DFT results

chalcopyrite zinc germanium dinitride(1 1 0) surface (9.6 Å film) was studied in SOGGA, where its EA equals 4.32 eV.
Neutral Va(I) (site 2 of 2) in a sheet of zirconium(II) iodide (36-atom cell) was studied in DFT-LDA, where its EA equals 3.71 eV.
SrLaAgSe3(1 0 0) surface (P21/m, #11) (15.3 Å film) was studied in GGA-PBEsol, where its EA equals 4.01 eV.
CsAc2F7(1 0 0) surface (Cmmm, #65) (15.5 Å film) was studied in HISS+SOC, where its EA equals 1.22 eV.
A two-dimensional (2D) nanosheet of ordered Mg0.5Zn0.5Sn2O3 was studied in DFT-LDA (remark: doubtful), where its EA equals 2.51 eV.
ordered Cd0.2Zn0.8Te(0 1 0) surface (Cm, #8) (8.7 Å film) was studied in vdW-DF-cx, where its EA equals 3.42 eV.
The (110) surface of SrScCuSeTe2 (Cmcm) (11.9 Å film) was studied in GGA-PBEsol, where its EA equals 3.96 eV.
ordered Ga0.4Al0.6As0.6Sb0.4(0 1 0) surface (Imm2, #44) (8.3 Å film) was studied in GGA-PBEsol, where its EA equals 4.18 eV.
Within HSE, a (100)-oriented film of Pb4CdTe5 (about 8 Å thick ({322} on the underlying cubic axes), with Se for the outermost Te) is found to have an EA of 3.96 eV.
Within sX-LDA, a (110)-oriented film of Ga2NP (about 9 Å thick (on the ordered crystal's own axes), with Sb for the outermost P) is found to have an EA of 3.90 eV.
Within GGA-PBEsol, ordered GaP0.5Sb0.5(11-20) surface (P3m1, #156) (6.1 Å film) is found to have an EA of 4.59 eV.
The (010) surface of Cd2Hg3S3Se2 (Imm2) (8.5 Å film) was studied in GGA-PBEsol, where its EA equals 4.67 eV.
Within HSE, CdGa2HfO6(11-20) surface (P-3m1, #164) (6.8 Å film) is found to have an EA of 3.27 eV.
The (010) surface of AgInSTe (Cc) (8.6 Å film) was studied in MS1, where its EA equals 4.17 eV.
Experimentally, SnTe (cubic, Fm-3m) has an electron affinity of 4.5 eV (298 K). Within GGA-PBEsol, cubic tin monotelluride(11-20) surface (8.9 Å film) is found to have an EA of 4.04 eV.
Within r2SCAN+rVV10, CaIrO3-type magnesium metasilicate(1 1 0) surface (7.7 Å film) is found to have an EA of 2.91 eV.
Within HISS+SOC, the (100) surface of InGa3Al2N6 (C2) (4.8 Å film) is found to have an EA of 3.68 eV.
The (11-20) surface of CdHg2Zn2S5 (R3m) (4.0 Å film) was studied in GGA-PBEsol, where its EA equals 3.92 eV.
A (001) film of TlCO2H (about 9 Å thick) was studied in MS0, where its EA equals 3.14 eV.
Within r2SCAN+rVV10, Pb3Sn2SSe4(1 0 0) surface (I4/mmm, #139) (8.5 Å film) is found to have an EA of 3.54 eV.
The (001) surface of BiGaO3 (P21/c) (11.3 Å film) was studied in mBEEF, where its EA equals 2.68 eV.
In2GaP2Sb(0 1 0) surface (Cm, #8) (8.4 Å film) was studied in DFT-LDA, where its EA equals 4.10 eV.
A sheet of Sr2TeBr2 (R-3m) (2 layers) was studied in rVV10, where its EA equals 3.18 eV.
Within r²SCAN, the (11-20) surface of AgF2H (R-3m) (7.4 Å film) is found to have an EA of 3.93 eV.